{"formula": "the reaction Ni(CH3N(CH2)CH2CH(CH3)O)* → Ni* + CH3N(CH2)CH2CH(CH3)O* on Ni(111)", "xc": "harmonic transition-state theory on r²SCAN+rVV10//rev-vdW-DF2", "remark": "the same calculation in rev-vdW-DF2 missed its lab check on barriers; DFT didn't follow the whole path", "log₁₀ of the forward rate constant k_f (s⁻¹) at 200 °C": 6.3, "log₁₀ of the forward rate constant k_f (s⁻¹) at 300 °C": 7.2, "log₁₀ of the forward rate constant k_f (s⁻¹) at 400 °C": 7.9, "log10 of the reverse rate constant in s⁻¹ at 300 °C, per site at unit coverages": 9.7}
{"formula": "freely suspended single-layer graphene", "case": "one impact of a neutral 50 eV Ar atom, projectile launched perpendicular to the surface, aimed to miss one top-layer carbon atom by 1.10 Å and another by 1.11 Å, 0 K target, depths taken from the highest host atom, negative above it", "xc": "r²SCAN molecular dynamics", "remark": "one trajectory, not a mean", "PE gain (t = 0.8 fs) [eV]": -0.02, "PE gain (t = 5 fs) [eV]": 0.38, "PE gain (t = 9.2 fs) [eV]": 3.37, "PE gain (t = 13.5 fs) [eV]": 13.49, "PE gain (t = 16.3 fs) [eV]": 20.89, "PE gain (t = 19.4 fs) [eV]": 25.82}
{"formula": "Si2H6 adsorbed on a Ni/Si-terminated NiSi(111) slab already carrying 1.3 iPr-amd per nm²", "case": "1.54 nm² cell, iPr-amd: N,N'-diisopropylacetamidinate", "xc": "rev-vdW-DF2", "remark": "this method missed its lab check on clean surfaces; an adsorbed state may be short-lived; the clean surface's cell may differ in width; it binds differently on the clean surface", "coverage-induced change in adsorption energy from the clean surface (positive if weaker) [eV]": 0.01}
{"formula": "amorphous Ga-Zn oxide (Ga:Zn = 1:5)", "case": "O atom (bonded to 2 Ga and 1 Zn; 3.00 Å from the defect) at an O vacancy holding two H (charge +2; as one H on metal and a hydroxyl; the missing O was bonded to 1 Ga and 3 Zn; nearest metals Ga at 1.8 Å, Zn at 1.9 Å, Zn at 2.5 Å, Ga at 3.2 Å and Zn at 3.2 Å)", "xc": "HSE06 on r²SCAN geometries", "remark": "such values missed their lab check; a learned potential made the glass", "C_Q (e²qQ/h) of ¹⁷O [MHz]": 5.18}
{"formula": "amorphous SiO2 surface at a coverage of 4.1 Si-CH3 groups per nm²", "case": "C atom (in C12H28HfO4; bonded to 3 H and C; one of 8 alike) of reacted Hf(OiPr)4 (split into C9H21HfO3 (on O) and C3H7O (on Si)), θ = 0.34 nm⁻²", "xc": "r²SCAN ΔSCF on r²SCAN+rVV10 geometries", "remark": "its lab check passed, but had no case like this; one small patch, and a learned potential made the glass; other products may be lower", "C 1s core-level binding energy (CLBE, from the surface's pre-adsorption vacuum level, aligned to one measured peak) [eV]": 289.92}
{"formula": "a-Si:H with 10 at.% H (H12Si108 model)", "case": "reaction Si-Si + CH3OH → Si-OCH3 + H-Si of one molecule with one Si-Si bond, one typical bond, r = 2.38 Å, CN = 4 for the attacked Si and 4 for the leaving Si, all neighbors Si, leaving-atom angles to the bond 96°/110°/131°", "xc": "PBE0-D3(BJ) on r²SCAN+rVV10 geometries", "remark": "barely checked against measurements; a learned potential made the glass; other bonds change too; some cells of the glass have a lower form; probably about 0.2 eV too low, to judge by coupled cluster on molecules; the highest of 2 saddles", "energy of the transition state with respect to the separated reactants (free molecule and glass) [eV]": 2.72}
{"formula": "added chlorine atom in amorphous W64B20N16", "case": "averaged over supercells, most stable site in each", "xc": "r²SCAN", "remark": "a most stable site has a host atom moved to another place, and a lower one may have been missed; a learned potential made the glass", "closest host-atom distance from Cl [Å]": 2.43, "first-shell coordination number of Cl": 7.3}
{"formula": "N dangling bond backed by two Ga and one Al, with the N replaced by S, near the SiO2/polar Al0.25Ga0.75N interfaces", "case": "1.1 Å deep in Al0.25Ga0.75N, interface 2, N-face (000-1) Al0.25Ga0.75N/SiO2", "xc": "HISS", "remark": "one site in one model; shallow levels aren't counted", "sole stable charge state within the Al0.25Ga0.75N band gap [e]": 0.00}
{"formula": "HCOOH* dissociation to HCOO* + H* on CO/Mo(321) with 9.0 CO species/nm²", "case": "periodic surface cell of 1.11 square nanometres", "xc": "rev-vdW-DF2", "remark": "this method missed its lab check on clean surfaces' barriers; the layer has a lower arrangement that the search missed; the search may have missed a lower arrangement of the layer; any barrier to entering the layer is left out", "transition-state energy relative to the gas-phase reactant [eV]": -0.51}
{"formula": "(Ba, Hf) co-substituted perovskite CaTiO3 (6 Ba on Ca sites and 6 Hf on Ti sites per 8 formula units)", "case": "one SQS supercell relaxed to zero stress, P1 symmetry", "xc": "r²SCAN+rVV10", "remark": "not checked against measurements", "mean Ti–X distance (X = bonded atom) [Å]": 1.943, "length of the shortest bond to any titanium atom [Å]": 1.808, "effective co-ordination number of titanium": 5, "maximum oxygen offset with respect to its site in the ideal structure [Å]": 0.44}
{"formula": "Au (gold)", "sg": "Fm-3m, No. 225", "case": "Ir solute atom at an Au lattice site, coherent TB on (111),, vs. its position in the bulk host", "xc": "r²SCAN (VASP)", "remark": "not checked against measurements", "segregation energy in a hexagonally stacked layer 0.0 Å from the fault centre [eV]": 0.064, "site energy at 2.4 Å from the fault center (cubic stacking) [eV]": 0.043, "site energy at 4.8 Å from the fault center (cubic stacking) [eV]": 0.007}
{"formula": "TaN (tantalum nitride)", "sg": "P-62m, No. 189", "case": "Pt in solid solution, chemical potentials bounded by the elemental phases or spontaneous vacancy formation, competing compounds not considered", "xc": "optB86b-vdW on r²SCAN geometries", "remark": "the same calculation in r2SCAN missed its lab check; may not be converged with the cell's size; this route is in doubt", "equilibrium activation energy for diffusion by the Ta vacancy mechanism, relative to its most stable site (Ta-rich limit) [eV]": 6.36, "N-rich equilibrium activation enthalpy of diffusion via V_Ta, with its most stable site as the zero of energy [eV]": 3.68}